Calculated properties

Within HSE06+D3, monoclinic C₅H₅FIN in P2₁/m (at 4.5 gigapascals) is found to have a theoretical direct gap E_g,dir of 2.780 eV.

Within HSE06, monoclinic Au₂HgSe₃SiTe in Cm is found to have a theoretical direct gap E_g,dir of 0.395 eV.

triclinic PdS₆Zr₂ in P1̄ was studied in LDA, where its theoretical direct gap E_g,dir equals 0.771 eV.

Within GW (G0W0 from HSE06), Ge2Sb4SeTe7 in Pm (+3.38% shear strain between [010] and [001]) (remark: doubtful) is found to have a theoretical direct gap E_g,dir of 0.475 eV.

triclinic BiH₅₆I₉N₄Si₂₄ in P1̄ was studied in DD-RSH-CAM, where its theoretical direct gap E_g,dir equals 4.087 eV.

orthorhombic BeSeTeZn in Pmm2 ((010) biaxial strain, ε_∥ = -3%, ε_⊥ = 0) was studied in evGW@r2SCAN, where its theoretical direct gap E_g,dir equals 2.602 eV.

Within WC, rhombohedral NiPtSi₂Ti₂ in R3m is found to have a theoretical direct gap E_g,dir of 1.236 eV.

Within rVV10, triclinic C₁₇H₂₂B₁₀ in P1̄ is found to have a theoretical direct gap E_g,dir of 1.994 eV.

triclinic As₂BrClSr₄ in P1̄ (at 3 gigapascals) was studied in LDA, where its theoretical direct gap E_g,dir equals 0.408 eV.

C2H8ClNOSi in P-1 was studied in rVV10, where its theoretical direct gap E_g,dir equals 4.649 eV.

rutile SnO2 in P42/mnm was studied in HISS, where its theoretical direct gap E_g,dir equals 4.391 eV. Experimentally, it has a band gap of 3.5 eV (approximate).

Within WC, SiSn in P63mc (remark: doubtful: the gap is so narrow that the bands may be crossed or inverted) is found to have a theoretical direct gap E_g,dir of 0.096 eV.

Within CAM-B3LYP, trigonal Be₄Cd₂Se₃Te₃ in P3m1 ((0001) biaxial strain, ε = +0.8%) is found to have a theoretical direct gap E_g,dir of 4.004 eV.

Within SCAN, trigonal CsF₆KTe in P312 (+1.2% shear deformation between [0001] and [112̄0]) is found to have a theoretical direct gap E_g,dir of 4.513 eV.

monoclinic HfSSe₃Ti in Pm was studied in HSE06, where its theoretical direct gap E_g,dir equals 0.756 eV.

hexagonal AsF₃ in P6₃ (at 4 gigapascals) was studied in HSE12, where its theoretical direct gap E_g,dir equals 7.742 eV.